DFT results

1. m-HfO₂(1̄11) surface without adsorbates, band of the Hf-O stretch of O bonded to three Hf and Mo (mixed with the Mo-O stretch of O bonded to three Hf and Mo; one mode per cell) at the reacting site after the step MoCl5 → MoCl4* + Cl*, cell area 1.3 nm²: rev-vdW-DF2 (remark: the product may have lower forms) mean bond distance of the stretching bonds 2.130 Å
2. OH-terminated α-cristobalite SiO₂(101) with 4.9 single Si-OH groups per nm², band of the antisymmetric C-H stretch of CH3 bonded to N (the higher in wavenumber of 2 such; 2 modes per cell) at the reacting site after the step O-Mo(NMe2)3* → O-MoH(NMe2)2* + MeN=CH2 (earlier: Mo(NMe2)4 binds at O-H and loses NMe2 as HNMe2), cell area 1.6 nm²: PBEsol (remark: the product may have lower forms) mean bond distance of the stretching bonds 1.100 Å
3. clean Si(001)-2×1, band of the Ge-H stretch of GeH bonded to three Si (one mode per cell) at the reacting site after the step H2O(g) → OH* + H* (at neighbouring atoms of two dimers in one row (bare Ge and bare Ge)), 2.4 nm² cell: r2SCAN+rVV10 (remark: the product may have lower forms) mean bond distance of the stretching bonds 1.533 Å, Cartesian force constant of the bonded pair projected onto the bond axis 15.6 eV/Å²
4. (101̄0) surface of β-Si₃N₄ bearing 4.5 NH₂ and 4.5 NH per square nanometer, band of the symmetric C-H stretch of CH3 bonded to Si (3 modes per cell) at the reacting site after the step N-H* + SiMe3(NMe2) → N-SiMe3* + HNMe2, cell area 1.3 nm²: r2SCAN+rVV10 (remark: the product may have lower forms) mean bond distance of the stretching bonds 1.094 Å, Cartesian force constant of the bonded pair projected onto the bond axis 29.9 eV/Å²